Computed values

Formula & Case & Functional & Remark & Portion of the band attributable to the stated motion [%] \\
\hline
α-cristobalite SiO2(101) with 4.9 single silanols per nm² & band of the bend of OH bonded to Si (mixed with the Si-O stretch of OH bonded to Si; one mode per cell) at the reacting site after the step O-MoCl3(OH)* + H2O → O-MoCl2(OH)2* + HCl (earlier: MoCl5 binds at O-H and loses Cl as HCl, then H2O replaces the grafted group's Cl with OH, releasing HCl), 1.6 nm² cell & r2SCAN+rVV10 & the product may have lower forms & 62 \\